{"formula": "hexagonal MoAl5", "sg": "P6322, No. 182", "xc": "GGA-PBEsol", "N(E) within ~0.4 eV of E_F [states/eV per atom]": 0.192}